DFT results

formula, symmetry, system, theory, remark, surface formation energy [J/m^2], lab value
AgTa2F12, P-1, (0 0 1) face, r2SCAN+rVV10, -, 0.14, -
Sm3Au3Bi4, I-43d, (3 3 2) face, DFT-r2SCAN, -, 0.84, -
Fe6Co, R-3m, (02-27) face, DFT-r2SCAN, -, 2.57, -
PbGaO(BO3), Pnma, (1 0 0) face, DFT-r2SCAN, -, 0.88, -
ErCoB, Pnma, "(0 0 1) face, non-spin-polarized", DFT-r2SCAN, -, 1.66, -
zircon-type GdVO4, -, (1 0 0) face, DFT-r2SCAN, -, 0.62, -
CaNi3Zn2, Cmmm, "(2 2 1) face, non-spin-polarized", DFT-r2SCAN, -, 1.50, -
AsSeS, C2/m, (5 1 -1) face, r2SCAN+rVV10, -, 0.25, -
Mn2Al5, P6_3/mmc, (21-32) face, DFT-r2SCAN, -, 1.56, -
CaBe2N2, I4/mcm, (001) surface, DFT-r2SCAN, may be polar, 2.12, -
IrGe2, Fm-3m, (1 1 0) face, DFT-r2SCAN, -, 1.03, -
D019 Mn3Ga, P6_3/mmc, (10-10) face, DFT-r2SCAN, -, 1.32, -
FeGe, C2/m, (310) surface, DFT-r2SCAN, -, 1.39, -
ordered In0.75Al0.25P, I-42m, (2 1 1) face, DFT-r2SCAN, -, 0.95, -
beta-Be(OH)2, -, (1 0 1) face, r2SCAN+rVV10, -, 0.74, -
FeCrTeO6, P4_2nm, (2 1 1) face, r2SCAN+U, may be polar, 1.39, -
Fe5Ge2, R-3m, (11-26) face, r2SCAN+rVV10, -, 1.99, -
Ca2Mg(CO3)3, P31c, (10-12) face, DFT-r2SCAN, -, 0.74, -
KInO2, R-3m, (10-11) face, DFT-r2SCAN, -, 0.82, -
YVFe11, Imm2, (1 0 0) face, DFT-r2SCAN, -, 2.21, -
BaSeF, Cmce, (2 1 0) face, r2SCAN+rVV10, -, 0.57, -
CaCoSi2, Cmcm, "(0 1 0) face, non-spin-polarized", DFT-r2SCAN, -, 1.15, -
LaMg2Ni, Cmcm, "(0 1 0) face, non-spin-polarized", r2SCAN+rVV10, -, 1.05, -
Sc4PdZn3, Im-3m, (321) surface, DFT-r2SCAN, -, 1.52, -
Au, -, (1 1 1) face, DFT-r2SCAN, -, 0.87, "Au (Fm-3m): mean surface energy 1.41 J/m² (at melting point, in vacuum, zero creep)"
NaCuS2, Cccm, (311) surface, DFT-r2SCAN, -, 0.21, -
SbAsS3, Pnma, (1 0 1) face, r2SCAN+rVV10, -, 0.25, -
GdNiSi2, Cmcm, (100) surface, DFT-r2SCAN, -, 1.64, -
Ti2Cr3Pt3, Pmmm, (1 1 2) face, DFT-r2SCAN, -, 1.97, -
Cu2SiSe3, Cc, (1 0 1) face, r2SCAN+rVV10, may be polar, 0.57, -
Mg5Te4Se, P3m1, (11-21) surface, r2SCAN+rVV10, -, 0.49, -
AcPt4Hg, F-43m, (211) surface, DFT-r2SCAN, -, 1.44, -